Calculated properties

[r²SCAN+rVV10] AlPtCa2 [R3m]: mean Bader charge (Ca) = 1.12 e, mean Bader charge (Pt) = -3.44 e, mean Bader charge (Al) = 1.20 e
[DFT-r2SCAN] MgHg2 [I4/mmm]: field gradient Vzz (Mg) = -1.37 ×10²¹ V/m², field gradient's asymmetry (Mg) = 0.00, quadrupole coupling size (Mg) = 6.57 MHz, highest NQR line (Mg) = 1.97 MHz
[DFT-r2SCAN] SnGa4Au3Ca2 [P-4m2]: electrons per atom (filled shells, Au 5d) = 9.6, band centre from the Fermi level (filled shells, Au 5d) = -5.24 eV, electrons per atom (filled shells, Ga 4s) = 1.3, band centre from the Fermi level (filled shells, Ga 4s) = -6.46 eV, electrons per atom (filled shells, Ga 4p) = 2.5, band centre from the Fermi level (filled shells, Ga 4p) = -3.25 eV
[DFT-HSE06] C9H11BrN2O3 [P-1]: calculated band gap = 4.2 eV
[r²SCAN shifted to the HSE06 gap] Zn2CaNa2S4 [C2/m]: refractive index at 589 nm (at 19° from c) = 2.12, refractive index at 589 nm (along b) = 2.18, refractive index at 589 nm (at 50° from a) = 2.20
[DFT-r2SCAN] Mn8VNb3 [P1]: bulk modulus = 102 GPa
[DFT-HSE06] Na3K2P3O10 [C2/c]: calculated least direct gap = 6.31 eV, calculated band gap with spin-orbit coupling = 6.31 eV
[r²SCAN+U+rVV10] C14H26MnO20S2 [P-1]: field gradient Vzz (Mn) = 1.83 ×10²¹ V/m², field gradient's asymmetry (Mn) = 0.79, quadrupole coupling size (Mn) = 14.6 MHz, highest NQR line (Mn) = 4.00 MHz, field gradient Vzz (S) = -2.04 ×10²¹ V/m², field gradient's asymmetry (S) = 0.72
[DFT-r2SCAN] gamma-TaON: elastic constant (C11) = 364 GPa, elastic constant (C12) = 186 GPa, elastic constant (C13) = 149 GPa, elastic constant (C22) = 417 GPa, elastic constant (C23) = 124 GPa, elastic constant (C33) = 463 GPa
[DFT-r2SCAN] In4Pd2YLa [Amm2]: mean Bader charge (La) = 1.43 e, mean Bader charge (Y) = 1.65 e, mean Bader charge (Pd) = -1.17 e, mean Bader charge (In) = -0.18 e
[r²SCAN+rVV10] Ag2NCl3 [C2/m]: electrons per atom (filled shells, Ag 4d) = 9.7, band centre from the valence band top (filled shells, Ag 4d) = -2.84 eV, electrons per atom (filled shells, N 2p) = 3.1, band centre from the valence band top (filled shells, N 2p) = -6.54 eV, electrons per atom (filled shells, Cl 3p) = 5.5, band centre from the valence band top (filled shells, Cl 3p) = -2.77 eV
[DFT-r2SCAN] AgPtO2 [P2/m]: calculated band gap = 0.6 eV